Calculated properties

HSE06 predicts that HfNi2P2 [I4/mmm, tetragonal] has a compression modulus of 204 GPa.